First-principles data

rhombohedral Sb3As (R3m, rhombohedral) by AM05 -> formation energy 0.00 eV per atom
tetragonal SnNbTi2Sr4O12 (I4/mmm, tetragonal) by MACE-MPA-0 (machine-learned potential) -> formation energy -2.97 eV per atom
Cd6SSe2Te3 (Cm) by PET-OMAD-S (machine-learned potential) -> formation energy -0.46 eV per atom
cubic Ru4Mn8SiGe3 (P-43m, cubic) by SevenNet-l3i5 (machine-learned potential) -> formation energy -0.26 eV per atom
tetragonal Ru2Ti (I41/amd, tetragonal) by PET-MAD-S 1.6 (machine-learned potential) -> formation energy -0.31 eV per atom
hexagonal Sb2Ge3O9 (P63/m, hexagonal) by LDA -> formation energy -1.71 eV per atom
monoclinic ScAlO3 (scandium aluminate) (C2/m, monoclinic) by SevenNet-l3i5 (machine-learned potential) -> formation energy -3.17 eV per atom
triclinic InAlSc4Y2N8 (P-1, triclinic) by PBE -> formation energy -1.39 eV per atom
NaGa4 (I4/mmm) by r2SCAN -> formation energy -0.19 eV per atom
monoclinic Al5GaP5As (Cm, monoclinic) by PET-MAD-S 1.6 (machine-learned potential) -> formation energy -0.68 eV per atom
monoclinic Si8Ge7C (Pm, monoclinic) by PET-MAD-S 1.6 (machine-learned potential) -> formation energy 0.13 eV per atom
tetragonal Au4CaSrO8 (I-4, tetragonal) by revPBE -> formation energy -0.97 eV per atom
orthorhombic PdPtFe2 (Pmmm, orthorhombic) by PBE (remark: doubtful: it includes the strain energy of another functional's geometry) -> formation energy -0.15 eV per atom
VSnSe4 (P2/m) by LDA (remark: doubtful: it includes the strain energy of another functional's geometry) -> formation energy -0.48 eV per atom
orthorhombic WCTe (Cmc21, orthorhombic), free-standing 2D crystal, layer number N = 1 by LDA (remark: doubtful: it includes the strain energy of another functional's geometry) -> formation energy 0.57 eV per atom
Al4P3N, free-standing 2D crystal by SevenNet-0 (machine-learned potential) -> formation energy -0.28 eV per atom
WTe2 (Pmn21) by PBE+D3(BJ) -> formation energy -0.08 eV per atom [experiment: formation enthalpy = -38 kJ/mol (single crystal, 298.15 K, fluorine combustion calorimetry)]
tetragonal ordered Ta0.5Nb0.5Te4 (P422, tetragonal) by PET-MAD-S 1.6 (machine-learned potential) -> formation energy -0.33 eV per atom
rhombohedral InAlB2O6 (R-3, rhombohedral) by MACE-MPA-0 (machine-learned potential) -> formation energy -2.55 eV per atom
rhombohedral Ti2Te2P (R-3m, rhombohedral) by LDA -> formation energy -0.98 eV per atom
monoclinic ordered Si1.5Sn0.5C (Cm, monoclinic) by rSCAN (remark: doubtful: it includes the strain energy of another functional's geometry) -> formation energy 0.57 eV per atom
orthorhombic Ta2O5 (tantalum pentoxide) (Cmmm, orthorhombic) by BLYP (remark: doubtful: it includes the strain energy of another functional's geometry) -> formation energy -3.06 eV per atom [experiment: Ta2O5 (phase not stated): formation enthalpy = -486 kcal/mol (298 K)]
orthorhombic NiTiS2 (Imm2, orthorhombic) by LDA (remark: doubtful: it includes the strain energy of another functional's geometry) -> formation energy -1.18 eV per atom
triclinic RuOs3GeSn3 (P1, triclinic) by PBEsol -> formation energy 0.25 eV per atom
trigonal SnGe2Se2Te (P3m1, trigonal) by MACE-MPA-0 (machine-learned potential) -> formation energy -0.25 eV per atom
monoclinic Sb2S3 (antimony trisulfide) (C2/m, monoclinic) by r²SCAN+D3(BJ) -> formation energy -0.33 eV per atom [experiment: Sb2S3 (Pnma): formation enthalpy = -36 kcal/mol (298 K)]
In7P2As5 (R3m) by r2SCAN -> formation energy -0.38 eV per atom
orthorhombic ordered Sc0.5In0.5N (Pmmn, orthorhombic) by rev-vdW-DF2 (remark: doubtful: it includes the strain energy of another functional's geometry) -> formation energy -0.95 eV per atom
orthorhombic Ni2PtFe (Pmmm, orthorhombic) by LDA (remark: doubtful: it includes the strain energy of another functional's geometry) -> formation energy -0.05 eV per atom
orthorhombic ordered Mg0.25Cd0.75O (Amm2, orthorhombic) by PBE+D3(BJ) (remark: doubtful: it includes the strain energy of another functional's geometry) -> formation energy -1.30 eV per atom
K4NiPdAs4 (C2/m) by PBEsol -> formation energy -0.45 eV per atom
rock-salt silver chloride (Fm-3m, cubic) by LDA (remark: doubtful: it includes the strain energy of another functional's geometry) -> formation energy -0.48 eV per atom [experiment: formation enthalpy = -127.07 kJ/mol (cerargyrite, 298 K)]